| crystal | symmetry | system | functional | remark | surface energy per unit area [J/m2] |
|---|---|---|---|---|---|
| ZnNi₁₅Si₈O₃₂(110) surface | C2/m, #12 | - | r2SCAN+U | - | 1.80 |
| 1T-SiTe2 | P-3m1 | (10-11) surface | r2SCAN+D4 | - | 0.18 |
| Cd₄BeSe₅(210) surface | I4̄, #82 | - | r2SCAN+rVV10 | - | 0.50 |
| TaNb₂B₄(110) surface | Immm, #71 | - | GGA-PBEsol | - | 3.18 |
| Li₃YPt₂(001) surface | C2/m, #12 | - | r2SCAN meta-GGA | - | 0.65 |
| ikunolite (Bi₄S₃) | - | (0001) slab | r2SCAN meta-GGA | - | 0.06 |
| La₂Fe₂P₂N(001) surface | C2/m, #12 | - | r2SCAN meta-GGA | - | 0.85 |
| BaCa(O₂)₂(110) surface | P1̄, #2 | - | r2SCAN meta-GGA | - | 0.36 |
| Ag₃Sn₂Ge₃P₆(100) surface | I4̄3m, #217 | - | r2SCAN meta-GGA | may be polar | 0.82 |
| ScZr₂Sb(111) surface | P4₂/mmc, #131 | - | GGA-PBEsol | - | 1.44 |
| Ca₂RhZn₆(112̄0) surface | P3̄m1, #164 | - | r2SCAN meta-GGA | - | 0.89 |
| Ta₄FeCu(110) surface | P4/mcc, #124 | - | r2SCAN meta-GGA | - | 2.90 |